First-principles data

At the HSE06 hybrid DFT level, SrAl$_{2}$S$_{4}$ (space group #97) (-1.6% isotropic strain within the (110) plane) (remark: without LO-TO splitting) shows an ω$_{max}$(Γ) of 532 1/cm.
At the DD-PBE0 level, CdZn$_{2}$SeTe$_{2}$ (space group #3) (ε = +2.4% along [010], all other strain components zero) shows a computed E$_{g}$ (direct) of 0.776 eV.
According to SCAN, ScGa$_{2}$Al$_{2}$N$_{5}$ (space group #160) has a computed E$_{g}$ (direct) of 2.978 eV.
At the r2SCAN meta-GGA level, Ti$_{5}$Ru (space group #65) (+3% uniaxial strain parallel to [100]) shows a density of states N(E) averaged over approximately E$_{F}$ ± 0.2 eV of 1.148 states/eV per atom, an energy difference ΔE with respect to the unstrained lattice of 8.182 meV atom⁻¹ and a σ (uniaxial, tension positive) of 5.438 GPa.
According to r2SCAN meta-GGA, AgInCl4 (space group I-4) (at 3 GPa) (remark: without LO-TO splitting) has an ω$_{max}$(Γ) of 326 1/cm.
At the r2SCAN meta-GGA level, Al$_{3}$InPAsSb$_{2}$ (space group #38) shows a formation energy from the elements of -0.4 eV atom⁻¹.
At the HSE06 hybrid DFT level, InGaAsSb (space group #99) (-0.75% isotropic strain within the (001) plane) shows a density of states N(E) averaged over approximately E$_{F}$ ± 0.2 eV of 0.326 states/eV per atom, an average Fermi velocity of 8.972 10⁵ m/s, an energy difference ΔE with respect to the unstrained lattice of 0.714 meV atom⁻¹ and an average in-plane stress (tensile positive) of -0.721 GPa.
At the r2SCAN meta-GGA level, NiSn2 (space group Fm-3m) shows a lattice parameter a of 6.231 Å, a ρ of 8.130 g cm⁻³, a mean nearest-neighbour (NN) spacing of 2.698 Å and an average distance d$_{avg}$ from Sn to the 4 nearest atoms of 2.698 Å.
According to PET-OMAD-S (machine-learned potential), VCr$_{3}$ (space group #225) has a volume of 11 Å^3/atom.
According to DFT (PBEsol), Rb$_{2}$TlI$_{3}$ (space group #71) (+0.75% isotropic strain within the (001) plane) has an energy difference ΔE with respect to the unstrained lattice of 0.329 meV atom⁻¹ and an average in-plane stress (tensile positive) of 0.158 GPa.
At the DFT (PBEsol) level, MgAl$_{5}$ (space group #1) shows a bulk resistivity at room temperature of 5 μΩ·cm.
According to r2SCAN meta-GGA, MgIn$_{2}$GeO$_{6}$ (space group #148) has a formation energy from the elements of -2.1 eV atom⁻¹.
According to DFT (PBEsol), CaCuBiTe$_{3}$ (space group #11) has a formation energy from the elements of -0.6 eV atom⁻¹.
According to HSE06 hybrid DFT, In$_{4}$PAsSb$_{2}$ (space group #25) (under 6 GPa pressure) has a volume of 28 Å^3/atom.
According to SevenNet-l3i5 (machine-learned potential), Cu$_{5}$Si (space group #189) has a volume of 12 Å^3/atom.
According to r2SCAN meta-GGA, tetragonal AgGaS$_{2}$ (-0.75% uniaxial strain parallel to [001]) has a computed band gap E$_{g}$ of 1.6 eV. When unstrained AgGaS2 (I-42d) is measured, the band gap is 2.7 eV (300 K, thermal gap).
According to DD-r2SCANH+SOC, CaSbO2Cl (space group P21/m) (-2% biaxial strain in the (001) plane) has a computed E$_{g}$ (direct) of 6.036 eV.
At the MACE-MPA-0+D3(BJ) (machine-learned potential) level, H$_{2}$InCl$_{5}$ (space group #1) shows a volume of 26 Å^3/atom.
At the r2SCAN meta-GGA level, KLi$_{2}$AsS$_{4}$ (space group #121) shows a computed band gap E$_{g}$ of 2.2 eV.
According to DFT-LDA, Y2ScAlO6 (space group C2/m) has a volume of 11 Å^3/atom.
According to r2SCAN meta-GGA, Ni$_{5}$Sn (space group #65) has a lattice parameter a of 3.678 Å, a cell length b of 10.59 Å, a lattice parameter c of 3.642 Å, a ρ of 9.649 g cm⁻³, a mean nearest-neighbour (NN) spacing of 2.484 Å and an average distance d$_{avg}$ from Sn to the 12 nearest atoms of 2.593 Å.
At the DFT-LDA level, V$_{3}$Re$_{5}$ (space group #123) shows a density of states N(E) averaged over approximately E$_{F}$ ± 0.2 eV of 0.793 states/eV per atom.
According to DFT (PBEsol), NiAgAl$_{2}$ (space group #160) has a computed band gap E$_{g}$ of 0.0 eV.
According to HSEsol, LaIrZn (space group #187) (+2.4% uniaxial strain parallel to [1$\bar{1}$00]) has a lowest Γ-point phonon frequency excluding acoustic modes (imaginary reported as negative) of 67.31 1/cm.